compound, functional, remark, result
single Sr adatom on a free-standing pristine 1H-TaS2 monolayer, RPBE on rev-vdW-DF2 geometries, not checked against measurements, barrier to pass through the sheet from where it lands 6.56 eV
"one Na atom on free-standing monolayer h-BN with a single B vacancy, at 2% biaxial tension", rev-vdW-DF2 on r2SCAN+rVV10 geometries, not checked against measurements; leaving the opening costs more, barrier to pass through the sheet from where it lands 2.84 eV
Li single atom + V_Se(top) in free-standing InSe monolayer, r2SCAN+rVV10, not checked against measurements, barrier to pass through the sheet from where it lands (from above) 1.18 eV; barrier to pass through the sheet from where it lands (from below) 1.22 eV
"one Ru atom on free-standing pristine monolayer h-BN, at 6% biaxial tension", RPBE on r2SCAN+rVV10 geometries, not checked against measurements, barrier to pass through the sheet from where it lands 3.56 eV
one Mn atom on free-standing graphene with a single C vacancy, rev-vdW-DF2 on r2SCAN+rVV10 geometries, not checked against measurements; leaving the opening costs more, barrier to pass through the sheet from where it lands 2.79 eV
"Hf single atom + V_S(top) + V_S(bottom), nearest pair, in free-standing 1T-ZrS2 monolayer", rev-vdW-DF2 on r2SCAN+rVV10 geometries, not checked against measurements; the empty opening is metastable; assumes that the spin changes freely, barrier to pass through the sheet from where it lands 1.56 eV
"one bismuth atom on an unsupported, defect-free monolayer of 1T-ZrS2", rev-vdW-DF2 on r2SCAN+rVV10 geometries, not checked against measurements; may not be converged, barrier to pass through the sheet from where it lands 3.27 eV
"Rh single atom + V_Se(top) + V_Se(bottom), nearest pair, in free-standing 1T-PtSe2 monolayer", HSE06+rVV10 on r2SCAN+rVV10 geometries, not checked against measurements; leaving the opening costs more, barrier to pass through the sheet from where it lands 1.60 eV
one molybdenum atom on free-standing monolayer 1H-WSe2 with one tungsten vacancy, rev-vdW-DF2 on r2SCAN+rVV10 geometries, "not checked against measurements; a trap on the path costs more to leave; from below, a trap on the path costs more to leave; leaving the opening costs more", barrier to pass through the sheet from where it lands (from above) 0.03 eV; barrier to pass through the sheet from where it lands (from below) 0.02 eV
one calcium atom on a free-standing graphene sheet with a 21.8° tilt boundary of 5- and 7-membered carbon rings, r2SCAN+rVV10, not checked against measurements, barrier to pass through the sheet from where it lands 9.92 eV
"Li adatom on freestanding perfect graphene, biaxially stretched by 6%", rev-vdW-DF2 on r2SCAN+rVV10 geometries, not checked against measurements, barrier to pass through the sheet from where it lands 5.04 eV
"one Pd atom on free-standing pristine monolayer WSe2 in the 1H phase, under 2% biaxial tension", HSE06+rVV10 on r2SCAN+rVV10 geometries, not checked against measurements, barrier to pass through the sheet from where it lands 3.11 eV
one Zr atom on free-standing monolayer 1H-WS2 with one S vacancy in the upper face, RPBE on r2SCAN+rVV10 geometries, not checked against measurements, barrier to pass through the sheet from where it lands (from above) 7.17 eV; barrier to pass through the sheet from where it lands (from below) 3.93 eV
one Na adatom on free-standing monolayer 1H-MoS2 with three vacant S columns around one ring, r2SCAN+rVV10, not checked against measurements, barrier to pass through the sheet from where it lands 4.18 eV
one Cr atom on free-standing pristine monolayer 1H-WS2, RPBE on r2SCAN+rVV10 geometries, not checked against measurements; assumes that the spin changes freely, barrier to pass through the sheet from where it lands 3.31 eV
"one Pt atom on free-standing monolayer h-BN with a single B vacancy, at 2% biaxial tension", RPBE on r2SCAN+rVV10 geometries, not checked against measurements; leaving the opening costs more, barrier to pass through the sheet from where it lands 1.20 eV
"Co single atom + V_Se(top) + V_Se(bottom), nearest pair, in free-standing 1T-PtSe2 monolayer", rev-vdW-DF2 on r2SCAN+rVV10 geometries, not checked against measurements; leaving the opening costs more, barrier to pass through the sheet from where it lands 0.80 eV
"one Pd atom on free-standing monolayer 1T-ZrS2 with two S vacancies, one in each face and as close as they can be", RPBE on r2SCAN+rVV10 geometries, not checked against measurements; the empty opening is metastable, barrier to pass through the sheet from where it lands 1.19 eV
"free-standing defect-free h-BN monolayer with one Pd adatom, at 2% biaxial tensile strain", HSE06+rVV10 on r2SCAN+rVV10 geometries, not checked against measurements, barrier to pass through the sheet from where it lands 7.30 eV
single Hf atom on suspended graphene with a one-ring pore (six C atoms removed) and O substituted at its 6 rim sites, r2SCAN+rVV10, "not checked against measurements; the atom falls into the opening, which then holds it; a hop in from further out wasn't calculated; leaving the opening costs more", barrier to pass through the sheet from where it lands 0.00 eV
isolated K atom on free-standing monolayer 1H-MoS2 with one Nb-for-Mo substitution, rev-vdW-DF2 on r2SCAN+rVV10 geometries, not checked against measurements, barrier to pass through the sheet from where it lands 11.60 eV
single Zn atom on freestanding 1H-phase WSe2 monolayer with both Se atoms removed from each of two neighbouring columns, rev-vdW-DF2 on r2SCAN+rVV10 geometries, not checked against measurements, barrier to pass through the sheet from where it lands 1.13 eV
one Ru atom on a substrate-free 1T-HfS2 single layer with an isolated S vacancy in the upper atomic plane of S, HSE06+rVV10 on r2SCAN+rVV10 geometries, not checked against measurements; assumes that the spin changes freely, barrier to pass through the sheet from where it lands (from above) 1.70 eV; barrier to pass through the sheet from where it lands (from below) 2.15 eV
single Ga adatom on a free-standing pristine 1H-WS2 monolayer, r2SCAN+rVV10, not checked against measurements, barrier to pass through the sheet from where it lands 5.61 eV